Computed values

## a regular Si-Si bond near the interface of SiO2 on Si0.75Ge0.25(001) strained to Si, 1.5 Å into the Si0.75Ge0.25 from interface 1, at a site bonded to 1 O + 3 Si
HSE results
remark: one site in one model
spin-only total magnetic moment of the supercell, charge state +2: 0.00 μ_B
shortest distance across the site, Si-Si (charge state +2): 3.06 Å

## one Cl atom on free-standing graphene with a divacancy whose 4 rim atoms are replaced by N, at the transition state for passing through
HSE06-D3(BJ) on r2SCAN+rVV10 geometries results
remark: the spin state depends on the k-mesh
net spin magnetic moment μ$_{s}$: 1 μ_B